When Zn on the Ga site complexed with a Hf-on-In substitution in indium gallium zinc oxide in P2/m, No. 10 (cation-ordered cell, minimum-energy defect configuration for every charge state) is calculated with DD-r2SCAN (remark: not checked against measurements), the lowest principal value of the elastic dipole (positive if it expands the crystal) (charge 0) is 1.2 eV, the middle principal value of the elastic dipole (positive if it expands the crystal) (charge 0) is 2.4 eV and the highest principal value of the elastic dipole (positive if it expands the crystal) (charge 0) is 3.1 eV.